Relaxed structures from a DFT study of these cases:
- W on Ga's site with added H near the interface of amorphous HfO2 on amorphous InGaZnO4
- W on Ga's site near the interface of amorphous HfO2 on amorphous InGaZnO4

They can include metastable forms and reference structures, such as a clean host or a free molecule. Learned potentials proposed many of the starting structures, and made any amorphous part.

A periodic cell (Ga19HHf40In20O160WZn20, charge +4), relaxed in r2SCAN:
261
Lattice="11 0 0 0 11 0 0 0 26.3517" pbc="T T T"
O 7.965 1.125 0.073
O 6.097 8.469 0.137
In 1.744 9.358 0.298
O 4.424 5.785 0.45
O 5.226 0.16 0.53
Ga 0.833 4.388 0.727
O 3.474 8.318 0.706
O 10.338 5.624 0.819
Zn 5.24 2.114 1.038
In 9.627 2.155 0.972
O 0.219 7.979 1.146
O 7.673 9.847 1.537
O 7.199 5.477 1.642
Zn 6.987 7.531 1.61
In 1.892 1.08 1.941
In 9.71 9.549 1.906
In 4.879 9.617 1.871
O 0.744 10.325 1.898
O 0.723 2.867 1.984
O 1.835 5.405 1.998
Zn 7.274 0.648 2.082
O 3.653 2.207 2.23
Ga 9.01 5.549 2.205
In 3.648 6.643 2.227
O 8.78 7.487 2.338
O 6.609 2.456 2.412
Ga 0.681 6.825 2.525
O 9.235 3.714 2.644
O 9.247 0.922 2.724
Zn 6.209 4.274 2.839
O 5.373 7.777 2.804
Zn 2.954 3.839 2.901
O 3.218 10.488 2.852
O 2.027 7.866 3.165
O 5.868 10.883 3.447
O 4.541 4.929 3.478
O 10.47 5.965 3.642
Ga 1.647 9.655 3.61
Zn 4.254 0.985 3.719
Zn 8.166 2.489 3.84
In 0.101 3.88 3.809
O 10.329 9.29 3.967
O 1.229 0.634 4.127
In 9.113 7.603 4.55
In 10.188 0.384 4.608
O 2 4.024 4.599
O 7.67 5.965 4.554
In 5.8 7.131 4.743
Ga 6.825 10.352 4.895
O 3.695 6.813 5.018
O 6.843 3.237 5.091
O 7.264 8.62 5.058
O 10.199 2.652 5.209
O 8.172 0.624 5.284
O 3.751 1.748 5.421
O 2.079 9.446 5.479
In 3.67 4.778 5.567
Ga 7.285 4.796 5.924
Zn 5.465 2.173 6.006
In 2.03 0.639 6.097
Ga 3.001 8.014 6.164
O 5.968 0.074 6.408
O 5.641 5.559 6.356
O 9.904 7.515 6.521
O 10.952 10.719 6.496
O 4.723 8.483 6.831
Zn 0.388 8.784 6.751
Ga 10.638 3.056 6.947
Ga 7.729 0.988 7.08
O 0.062 4.761 7.47
O 8.319 4.912 7.461
O 1.828 7.434 7.452
Ga 4.82 10.166 7.514
O 0.999 1.914 7.611
O 3.283 4.41 7.605
Ga 9.761 6.094 7.625
O 6.461 2.282 7.695
Zn 5.52 6.934 7.721
O 9.183 2.171 7.777
O 3.101 10.763 7.775
Zn 1.75 5.58 8.03
O 8.38 10.64 8.174
In 10.385 0.373 8.383
O 7.12 7.265 8.748
In 7.814 3.436 8.935
O 0.537 9.521 8.865
Zn 2.04 2.203 9.161
O 5.649 10.509 9.169
Zn 5.486 1.504 9.26
Ga 4.193 4.481 9.254
O 4.481 6.398 9.285
In 7.555 9.154 9.266
Ga 2.31 9.951 9.275
O 10.159 6.659 9.406
O 3.941 2.608 9.653
O 6.064 4.424 9.992
O 3.639 8.869 9.989
O 2.339 5.374 10.064
Ga 10.822 8.323 10.098
O 10.139 0.885 10.338
O 7.068 1.878 10.296
O 2.243 0.412 10.364
Ga 3.102 7.084 10.466
In 6.253 6.513 10.558
O 8.881 3.929 10.727
O 9.191 9.009 10.663
Ga 9.522 5.661 10.843
O 1.307 2.727 10.908
Ga 4.927 9.917 10.871
O 1.407 7.986 11.021
O 6.351 8.734 11.173
In 8.379 0.63 11.274
Zn 0.677 0.711 11.498
Ga 1.615 4.402 11.535
In 3.4 1.832 11.655
Zn 6.821 3.325 11.669
O 8.062 6.42 11.682
O 10.96 5.258 11.92
O 4.931 0.374 11.966
O 4.464 6.644 11.953
O 3.354 3.927 12.167
In 8.221 8.41 12.535
O 0.396 9.853 12.545
In 9.81 3.199 12.592
O 3.335 9.202 12.808
O 7.893 2.045 12.853
Ga 4.431 5.082 13.005
O 8.249 10.456 12.969
O 10.717 1.421 13.064
W 1.648 8.592 13.063
O 6.174 4.379 13.166
O 1.807 6.758 13.196
Zn 5.07 7.998 13.321
O 2.57 1.12 13.41
O 10.079 7.594 13.603
O 0.93 3.815 13.691
Zn 7.587 5.806 13.827
O 9.245 4.677 13.94
O 6.865 7.605 13.918
Zn 10.103 10.697 13.874
Hf 0.255 5.699 14.111
Zn 3.984 10.837 14.082
Hf 7.137 0.835 14.427
H 9.863 7.783 14.534
Hf 1.206 1.983 14.582
O 4.335 5.094 14.835
O 1.452 8.851 14.803
O 5.265 1.814 14.923
O 5.835 10.275 14.885
O 4.273 7.975 15.086
Hf 5.912 3.742 15.36
O 8.569 10.89 15.436
O 0.367 0.199 15.459
O 7.689 2.541 15.591
O 10.388 2.545 15.584
O 1.667 5.825 15.661
O 7.268 5.193 15.829
O 10.162 5.974 15.842
O 3.163 10.819 15.921
O 2.421 2.515 16.116
Hf 9.175 4.144 16.054
Hf 3.576 6.495 16.142
Hf 5.833 8.723 16.303
Hf 9.694 0.976 16.627
Hf 4.239 1.332 16.725
Hf 1.345 9.807 16.749
O 7.63 8.104 16.873
O 4.957 3.479 17.039
O 10.777 8.296 17.1
O 5.279 6.779 17.155
O 2.424 7.917 17.238
Hf 0.545 6.417 17.317
O 0.08 4.205 17.413
Hf 1.902 3.4 17.842
O 8.609 4.631 17.881
Hf 7.141 6.062 17.884
O 10.617 10.665 17.856
O 5.05 9.352 17.991
O 5.732 1.123 18.066
Hf 9.075 8.852 18.168
O 9.341 2.033 18.283
O 2.264 5.369 18.34
O 2.361 10.426 18.359
O 3.426 2.165 18.513
O 8.111 10.596 18.562
O 0.944 2.117 18.982
Hf 3.445 8.589 19.018
Hf 5.33 3.122 19.145
O 6.114 4.956 19.09
O 8.267 7.214 19.149
Hf 10.081 3.789 19.229
O 10.737 6.109 19.215
Hf 9.841 0.519 19.705
O 1.517 8.056 19.723
Hf 6.522 0.361 19.892
Hf 2.642 0.801 19.897
O 9.935 9.128 20.015
O 3.827 6.912 20.136
O 6.982 2.424 20.156
Hf 1.635 6.065 20.301
O 8.762 4.739 20.401
O 4.702 1.289 20.498
O 0.679 4.21 20.633
O 3.396 9.917 20.578
O 0.675 0.16 20.697
O 9.839 2.319 20.772
O 4.348 3.872 20.76
Hf 9.342 6.609 20.86
O 8.287 0.237 21.014
Hf 0.628 9.166 21.203
O 6.109 9.938 21.418
O 2.401 2.064 21.505
Hf 7.697 3.61 21.729
Hf 4.561 5.714 21.713
O 0.184 7.061 21.728
O 8.064 7.818 21.848
Hf 0.517 2.49 21.89
O 6.528 5.272 22.086
O 2.482 5.893 22.114
Hf 4.259 2.396 22.377
Hf 4.266 9.392 22.394
Hf 8.005 9.762 22.412
O 2.181 8.749 22.563
O 10.135 9.534 22.662
O 8.922 5.509 22.755
O 5.072 7.47 22.841
O 4.133 0.318 22.926
O 6.291 2.524 22.882
O 8.858 2.886 23.242
O 4.178 4.324 23.242
O 0.604 0.936 23.466
Hf 7.266 6.736 23.467
Hf 1.566 7.037 23.497
O 0.518 3.546 23.555
O 8.56 0.126 24.035
O 7.205 8.793 24.073
O 3.325 2.186 24.37
Hf 9.713 4.483 24.365
Hf 10.457 10.505 24.445
O 6.17 0.4 24.626
Hf 7.442 2.022 24.559
O 0.109 6.099 24.575
O 4.045 9.344 24.561
O 2.997 6.431 24.723
O 5.882 5.956 24.812
O 0.667 8.704 24.918
Hf 4.179 0.338 24.99
Hf 1.241 2.117 25.02
O 8.535 6.421 25.122
Hf 3.978 4.41 25.228
Hf 4.615 7.498 25.39
O 8.185 3.719 25.509
O 5.537 3.188 25.808
Hf 7.316 10.073 25.794
O 10.721 3.345 25.918
Hf 10.167 7.331 25.853
O 9.319 9.288 25.899
O 10.875 0.821 25.979
O 2.243 3.771 26.039
O 2.421 0.428 26.169
Zn 6.793 4.876 26.203

A periodic cell (Ga19HHf40In20O160WZn20, charge +4), relaxed in r2SCAN:
261
Lattice="11 0 0 0 11 0 0 0 26.3517" pbc="T T T"
O 7.954 1.055 0.061
O 6.104 8.418 0.122
In 1.75 9.308 0.287
O 5.218 0.122 0.523
O 4.449 5.731 0.459
Ga 0.865 4.361 0.722
O 3.481 8.269 0.703
O 10.357 5.589 0.846
In 9.589 2.163 0.936
Zn 5.255 2.074 1.034
O 0.22 7.953 1.141
O 7.661 9.798 1.533
O 7.21 5.451 1.649
Zn 7.002 7.514 1.613
In 1.891 1.058 1.93
In 4.871 9.588 1.867
In 9.713 9.555 1.889
O 0.752 10.298 1.871
O 0.745 2.856 1.982
O 1.851 5.39 1.987
Zn 7.286 0.614 2.068
O 3.664 2.179 2.211
Ga 9.016 5.522 2.22
In 3.657 6.614 2.234
O 8.798 7.467 2.33
O 6.632 2.436 2.394
Ga 0.679 6.795 2.515
O 9.228 3.678 2.647
O 9.265 0.87 2.666
Zn 6.202 4.25 2.831
O 5.386 7.757 2.794
O 3.214 10.467 2.843
Zn 2.949 3.799 2.891
O 2.017 7.846 3.162
O 5.863 10.871 3.417
O 4.531 4.895 3.462
O 10.47 5.942 3.644
Ga 1.626 9.64 3.582
Zn 4.251 0.965 3.715
In 0.106 3.86 3.787
Zn 8.135 2.48 3.852
O 10.344 9.293 3.954
O 1.217 0.649 4.086
In 9.121 7.609 4.532
In 10.178 0.399 4.577
O 1.998 4.022 4.59
O 7.662 5.984 4.555
In 5.819 7.164 4.746
Ga 6.827 10.377 4.872
O 3.719 6.825 4.968
O 7.284 8.65 5.043
O 6.802 3.254 5.09
O 8.153 0.683 5.237
O 10.208 2.664 5.202
O 3.738 1.752 5.401
O 2.076 9.471 5.439
In 3.669 4.796 5.529
Ga 7.272 4.807 5.916
In 2.006 0.664 6.06
Zn 5.424 2.191 6.057
Ga 2.998 8.03 6.098
O 5.947 0.1 6.362
O 5.631 5.567 6.374
O 9.906 7.538 6.5
O 10.951 10.75 6.46
Zn 0.393 8.811 6.695
O 4.71 8.508 6.782
Ga 10.661 3.103 6.927
Ga 7.689 1.032 7.053
O 8.337 4.927 7.428
O 1.817 7.458 7.368
O 0.08 4.795 7.508
Ga 4.779 10.207 7.467
O 1.004 1.947 7.59
O 3.29 4.444 7.576
Ga 9.763 6.118 7.6
O 9.19 2.202 7.717
O 6.421 2.286 7.734
Zn 5.527 6.994 7.695
O 3.052 10.775 7.748
Zn 1.778 5.651 8.058
O 8.372 10.666 8.091
In 10.364 0.423 8.337
O 7.135 7.306 8.701
O 0.504 9.553 8.817
In 7.875 3.435 8.903
Ga 4.446 4.413 9.042
Zn 2.111 2.261 9.091
O 5.568 10.429 9.117
In 7.388 9.259 9.179
O 4.524 6.326 9.261
Ga 2.272 10.005 9.264
O 10.104 6.74 9.389
Zn 5.494 1.397 9.495
O 3.965 2.7 9.616
O 6.175 4.445 9.94
Ga 10.617 8.451 9.976
O 2.105 5.722 10.087
O 3.487 8.856 10.055
O 2.172 0.472 10.342
O 10.133 0.954 10.293
O 7.2 1.927 10.25
In 6.327 6.535 10.521
Ga 3.274 7.076 10.489
O 9.047 9.195 10.614
O 8.926 4.017 10.69
O 1.346 2.847 10.844
Ga 9.569 5.728 10.85
O 6.313 8.752 11.064
Ga 4.781 9.901 11.102
O 1.043 8.166 11.176
In 8.409 0.652 11.285
O 5.005 0.718 11.427
Ga 1.627 4.542 11.427
Zn 0.649 0.941 11.47
Zn 6.798 3.325 11.644
In 3.344 1.927 11.669
O 8.123 6.514 11.691
O 4.543 6.673 11.936
O 10.956 5.239 11.989
O 3.284 4.023 12.202
In 8.008 8.549 12.417
In 9.725 3.3 12.579
O 10.92 10.046 12.605
O 4.024 9.421 12.745
O 7.874 2.131 12.855
O 10.629 1.54 13.05
Ga 4.458 5.136 12.975
W 0.745 8.513 12.994
O 7.953 10.552 12.973
O 6.187 4.448 13.144
O 1.875 6.704 13.11
O 2.369 1.071 13.318
O 10.32 7.562 13.498
Zn 5.098 8.064 13.498
O 0.882 3.804 13.87
Zn 7.614 5.892 13.862
H 2.485 6.817 13.851
O 6.921 7.666 13.919
O 9.215 4.737 13.992
Zn 9.86 10.966 13.965
Zn 3.258 10.453 14.108
Hf 0.262 5.631 14.191
Hf 7.039 0.986 14.476
O 1.656 8.978 14.473
Hf 1.124 1.962 14.64
O 5.203 2.01 14.742
O 4.374 5.319 14.819
Hf 5.852 3.869 15.342
O 8.534 0.001 15.402
O 4.466 8.079 15.36
O 0.345 0.158 15.505
O 7.585 2.656 15.571
O 1.757 6.006 15.621
O 10.287 2.461 15.655
O 5.834 10.722 15.659
O 7.233 5.277 15.904
O 10.21 5.892 15.904
O 2.455 2.481 16.039
O 3.099 10.792 15.988
Hf 9.142 4.104 16.085
Hf 3.689 6.537 16.352
Hf 4.418 1.252 16.552
Hf 9.693 0.861 16.748
Hf 5.867 8.932 16.665
Hf 1.379 9.777 16.796
O 7.627 8.123 16.948
O 4.862 3.544 16.997
O 10.851 8.235 17.084
Hf 0.603 6.344 17.34
O 2.5 7.962 17.271
O 0.206 4.151 17.42
O 5.215 7.011 17.576
Hf 2.059 3.353 17.791
O 8.679 4.622 17.912
Hf 7.175 6.057 17.939
O 10.723 10.6 17.92
O 5.862 1.233 17.997
Hf 9.189 8.781 18.188
O 9.412 1.999 18.343
O 2.377 5.372 18.272
O 3.5 2.002 18.4
O 2.372 10.318 18.411
O 8.237 10.574 18.399
O 5.261 9.587 18.481
O 1.071 2.132 18.99
Hf 5.364 3.039 19.109
O 6.167 4.867 19.059
Hf 3.489 8.527 19.115
Hf 10.193 3.743 19.244
O 10.804 6.044 19.234
O 8.35 7.157 19.172
O 1.56 7.992 19.735
Hf 6.416 0.177 19.768
Hf 9.822 0.445 19.763
Hf 2.653 0.774 19.852
O 9.99 9.104 20.022
O 6.978 2.334 20.141
O 3.826 6.846 20.22
Hf 1.684 6.007 20.34
O 4.709 1.174 20.444
O 8.848 4.661 20.444
O 0.68 0.145 20.705
O 0.736 4.155 20.664
O 3.293 9.849 20.66
O 9.867 2.243 20.807
O 4.385 3.793 20.752
O 8.197 0.105 20.913
Hf 9.392 6.542 20.914
Hf 0.71 9.147 21.221
O 6.068 9.828 21.432
O 2.442 1.998 21.497
Hf 7.687 3.496 21.665
O 0.236 7.018 21.731
Hf 4.589 5.622 21.765
O 8.073 7.768 21.833
Hf 0.561 2.4 21.898
O 6.573 5.198 22.076
O 2.495 5.804 22.157
Hf 4.28 2.315 22.378
Hf 4.268 9.326 22.43
Hf 7.981 9.704 22.399
O 2.185 8.675 22.622
O 10.15 9.513 22.628
O 8.988 5.542 22.792
O 4.146 0.257 22.931
O 6.294 2.439 22.866
O 5.081 7.388 22.886
O 8.82 2.874 23.245
O 4.208 4.242 23.255
O 0.64 0.872 23.466
Hf 7.292 6.679 23.472
Hf 1.572 6.96 23.529
O 0.517 3.477 23.552
O 8.559 0.084 24.002
O 7.225 8.726 24.068
O 3.342 2.127 24.367
Hf 9.728 4.42 24.365
Hf 10.451 10.458 24.433
O 6.173 0.335 24.616
Hf 7.419 1.979 24.568
O 0.115 6.038 24.611
O 4.052 9.287 24.578
O 3.013 6.356 24.742
O 5.903 5.874 24.812
O 0.654 8.649 24.918
Hf 4.182 0.286 24.996
Hf 1.254 2.066 25.03
Hf 4.018 4.35 25.246
O 8.522 6.344 25.165
Hf 4.634 7.43 25.391
O 8.25 3.623 25.579
O 5.591 3.115 25.779
Hf 7.317 10.02 25.79
O 10.763 3.321 25.919
Hf 10.161 7.282 25.871
O 9.317 9.247 25.89
O 10.851 0.796 25.955
O 2.28 3.711 26.05
O 2.412 0.385 26.157
Zn 6.869 4.848 26.199

A periodic cell (Ga19HHf40In20O160WZn20, charge +4), relaxed in r2SCAN:
261
Lattice="11 0 0 0 11 0 0 0 26.3517" pbc="T T T"
O 7.948 1.066 0.065
O 6.095 8.424 0.122
In 1.746 9.31 0.287
O 5.214 0.125 0.521
O 4.442 5.735 0.454
Ga 0.853 4.362 0.719
O 3.476 8.273 0.698
O 10.347 5.59 0.842
In 9.588 2.159 0.942
Zn 5.245 2.077 1.032
O 0.214 7.952 1.14
O 7.654 9.803 1.533
O 7.201 5.451 1.644
Zn 6.992 7.51 1.605
In 1.883 1.058 1.927
In 9.704 9.549 1.887
In 4.866 9.589 1.864
O 0.742 10.298 1.869
O 0.733 2.854 1.979
O 1.843 5.387 1.985
Zn 7.275 0.617 2.069
O 3.654 2.178 2.21
Ga 9.007 5.521 2.216
In 3.65 6.615 2.228
O 8.787 7.465 2.325
O 6.617 2.434 2.398
Ga 0.673 6.793 2.514
O 9.218 3.679 2.646
O 9.251 0.877 2.675
Zn 6.195 4.25 2.826
O 5.379 7.756 2.789
O 3.206 10.466 2.84
Zn 2.939 3.8 2.884
O 2.013 7.844 3.154
O 5.855 10.868 3.42
O 4.524 4.891 3.457
O 10.462 5.941 3.64
Ga 1.619 9.638 3.575
Zn 4.245 0.966 3.713
In 0.096 3.858 3.787
Zn 8.126 2.477 3.852
O 10.331 9.289 3.95
O 1.207 0.647 4.081
O 7.654 5.974 4.548
In 9.11 7.604 4.526
In 10.168 0.395 4.576
O 1.99 4.015 4.587
In 5.81 7.157 4.739
Ga 6.818 10.37 4.875
O 3.709 6.817 4.959
O 7.274 8.642 5.041
O 6.794 3.242 5.096
O 8.145 0.672 5.247
O 10.195 2.663 5.202
O 3.732 1.742 5.404
O 2.057 9.458 5.431
In 3.665 4.788 5.521
Ga 7.264 4.799 5.912
In 1.993 0.659 6.052
Zn 5.418 2.18 6.066
Ga 2.987 8.02 6.089
O 5.938 0.092 6.367
O 5.628 5.567 6.369
O 9.899 7.527 6.492
O 10.935 10.75 6.456
Zn 0.382 8.806 6.678
O 4.701 8.499 6.772
Ga 10.658 3.096 6.925
Ga 7.686 1.023 7.061
O 8.321 4.92 7.429
O 1.812 7.449 7.364
O 0.071 4.788 7.506
Ga 4.757 10.199 7.455
O 1.002 1.941 7.582
O 3.291 4.429 7.565
Ga 9.75 6.106 7.59
O 9.191 2.197 7.729
O 6.421 2.276 7.744
Zn 5.537 6.996 7.688
O 3.023 10.742 7.728
Zn 1.777 5.637 8.043
O 8.358 10.665 8.116
In 10.36 0.422 8.339
O 7.115 7.33 8.728
O 0.473 9.537 8.791
In 7.874 3.426 8.912
Ga 4.46 4.385 9.021
Zn 2.104 2.215 9.094
O 5.516 10.415 9.118
O 4.537 6.297 9.242
In 7.339 9.285 9.217
Ga 2.245 9.972 9.243
O 10.037 6.734 9.378
Zn 5.511 1.372 9.511
O 3.978 2.671 9.589
O 6.179 4.429 9.937
Ga 10.525 8.459 9.923
O 2.091 5.709 10.07
O 3.439 8.82 10.066
O 2.203 0.44 10.324
O 10.194 0.903 10.316
O 7.217 1.902 10.264
In 6.326 6.518 10.53
Ga 3.293 7.028 10.454
O 9.01 9.223 10.642
O 8.905 4.014 10.717
O 1.371 2.813 10.845
Ga 9.56 5.726 10.864
O 0.918 8.113 11.11
O 6.267 8.768 11.103
Ga 4.71 9.89 11.121
In 8.459 0.658 11.304
Ga 1.623 4.518 11.41
O 5.002 0.692 11.451
Zn 0.702 0.832 11.524
In 3.369 1.955 11.635
Zn 6.821 3.322 11.659
O 8.118 6.529 11.711
O 4.543 6.663 11.919
O 10.965 5.235 11.97
O 3.305 4.049 12.159
In 7.962 8.55 12.451
In 9.75 3.301 12.602
O 3.882 9.403 12.745
O 0.352 10.088 12.767
O 7.883 2.119 12.87
W 0.883 8.346 12.928
Ga 4.436 5.15 13.003
O 8.093 10.537 13.01
O 10.643 1.53 13.056
O 6.186 4.456 13.14
O 1.887 6.799 13.185
O 2.444 1.154 13.322
O 10.353 7.618 13.458
Zn 5 8.034 13.472
O 0.931 3.825 13.813
Zn 7.609 5.9 13.861
O 6.836 7.664 13.931
O 9.247 4.767 13.983
Zn 9.978 10.876 13.954
Zn 3.314 10.582 14.105
Hf 0.347 5.657 14.185
Hf 7.113 0.968 14.507
Hf 1.162 2 14.619
O 1.758 8.925 14.672
O 5.265 1.992 14.759
O 4.403 5.268 14.842
H 2.579 8.413 14.855
Hf 5.907 3.852 15.338
O 4.316 8.05 15.324
O 8.614 10.984 15.425
O 0.402 0.204 15.526
O 10.351 2.527 15.634
O 7.658 2.638 15.599
O 5.869 10.679 15.612
O 1.763 5.891 15.688
O 7.275 5.279 15.884
O 10.241 5.953 15.877
O 2.479 2.513 16.032
O 3.14 10.806 16.01
Hf 9.191 4.164 16.079
Hf 3.663 6.45 16.354
Hf 4.441 1.266 16.565
Hf 5.815 8.894 16.614
Hf 9.738 0.944 16.715
Hf 1.348 9.799 16.816
O 7.6 8.147 16.945
O 4.917 3.54 16.996
O 10.834 8.267 17.107
O 2.473 7.93 17.278
O 0.184 4.179 17.425
Hf 0.602 6.383 17.358
O 5.242 6.943 17.486
Hf 2.037 3.365 17.784
O 8.686 4.648 17.905
Hf 7.175 6.064 17.932
O 10.667 10.627 17.914
O 5.858 1.219 18.01
Hf 9.144 8.816 18.187
O 9.389 2.016 18.341
O 2.381 5.364 18.3
O 3.497 2.033 18.399
O 5.204 9.543 18.409
O 2.344 10.33 18.421
O 8.167 10.572 18.495
O 1.053 2.132 18.967
Hf 5.364 3.052 19.111
O 6.178 4.876 19.072
Hf 3.46 8.542 19.113
Hf 10.177 3.761 19.247
O 10.797 6.048 19.242
O 8.343 7.175 19.166
O 1.538 7.995 19.743
Hf 6.442 0.201 19.794
Hf 9.8 0.464 19.763
Hf 2.651 0.794 19.851
O 9.973 9.121 20.027
O 6.975 2.337 20.147
O 3.827 6.865 20.213
Hf 1.676 6.008 20.345
O 4.697 1.194 20.446
O 8.829 4.678 20.438
O 0.663 0.164 20.708
O 4.381 3.808 20.75
O 0.728 4.158 20.666
O 3.288 9.867 20.654
O 9.856 2.267 20.803
Hf 9.383 6.555 20.91
O 8.204 0.151 20.971
Hf 0.689 9.161 21.22
O 6.069 9.836 21.42
O 2.43 2.012 21.495
Hf 7.689 3.507 21.672
O 0.224 7.024 21.739
Hf 4.586 5.635 21.76
O 8.067 7.773 21.837
Hf 0.546 2.403 21.901
O 6.566 5.206 22.081
O 2.494 5.82 22.157
Hf 4.274 2.326 22.372
Hf 4.26 9.336 22.423
Hf 7.982 9.71 22.407
O 2.177 8.689 22.616
O 10.143 9.512 22.639
O 8.977 5.536 22.787
O 4.145 0.266 22.927
O 6.289 2.453 22.868
O 5.074 7.4 22.886
O 8.823 2.87 23.243
O 4.2 4.252 23.251
O 0.631 0.875 23.469
Hf 7.285 6.684 23.472
Hf 1.564 6.975 23.526
O 0.513 3.481 23.555
O 8.555 0.085 24.016
O 7.217 8.734 24.071
O 3.333 2.134 24.364
Hf 9.722 4.426 24.363
Hf 10.448 10.462 24.441
O 6.168 0.342 24.614
Hf 7.418 1.984 24.566
O 0.11 6.043 24.608
O 4.045 9.296 24.572
O 3.004 6.366 24.741
O 5.894 5.883 24.809
O 0.65 8.653 24.919
Hf 4.177 0.294 24.992
Hf 1.248 2.071 25.029
Hf 4.005 4.357 25.241
O 8.518 6.354 25.16
Hf 4.627 7.438 25.383
O 8.234 3.637 25.565
O 5.576 3.122 25.781
Hf 7.311 10.028 25.791
O 10.749 3.321 25.918
Hf 10.155 7.285 25.869
O 9.312 9.25 25.895
O 10.85 0.798 25.962
O 2.269 3.716 26.048
O 2.408 0.388 26.156
Zn 6.848 4.847 26.197
